First-principles data

Compound; Space group; Case; Method; Remark; Result
LaTiTaO6; No. 33; -; HSE06; -; "ε_inf 4.77; refractive index 2.18; n_max − n_min 0.115; R (below E_g) 0.138; optical polarizability 15.1 Å³ per formula unit"
Ba2Bi2O5; No. 123; electrons; r2SCAN + SOC; The undoped crystal's own electrons and holes change the coefficient by 10 μV/K or more up to 10²⁰ per cm³ at 300 K, up to 10²⁰ at 600 K and up to 10²¹ at 900 K, and the second set's often at heavier doping and lower temperature too. Those values hang on the overlap, and on giving electrons and holes the same relaxation time. r2SCAN can close a real gap. HSE06 gives these bands no gap; "thermoelectric power at 600 K and a carrier density of 1e+18 cm⁻³ -26 μV/K; thermoelectric power at 600 K and a carrier density of 1e+19 cm⁻³ -26 μV/K; thermoelectric power at 600 K and a carrier density of 1e+20 cm⁻³ -29 μV/K; thermoelectric power at 600 K and a carrier density of 1e+21 cm⁻³ -34 μV/K"
Sr2GeO4 (strontium orthogermanate); No. 14; electrons; HSE06 + SOC; -; "thermoelectric power at 600 K and a carrier density of 1e+18 cm⁻³ -464 μV/K; thermoelectric power at 600 K and a carrier density of 1e+19 cm⁻³ -270 μV/K; thermoelectric power at 600 K and a carrier density of 1e+20 cm⁻³ -104 μV/K"
KMgBO3; No. 198; electrons; r2SCAN + SOC; -; "thermoelectric power at 900 K and a carrier density of 1e+18 cm⁻³ -557 μV/K; thermoelectric power at 900 K and a carrier density of 1e+19 cm⁻³ -360 μV/K; thermoelectric power at 900 K and a carrier density of 1e+20 cm⁻³ -175 μV/K"